First-principles data

At the vdW-DF-cx level, a (010) slab of PtNiSi2 (approximately 11 Å thick, indexed in the ordered unit cell, with Ge on the outermost Si sites) shows a calculated band-gap energy of 0.0 eV. According to GGA-PBE, a sheet of HfSnSe4 in P2/m (1 layer) has a calculated band-gap energy of 0.0 eV. According to GFN1-xTB (tight binding), TaSi3C4 in P3m1 has a N(E) within ~0.4 eV of EF of 0.345 states/eV per atom. According to rev-vdW-DF2, the (010) surface of CoWP in Pnma (3.7 Å film) has a N(E) within ~0.2 eV of EF of 0.996 states/eV per atom.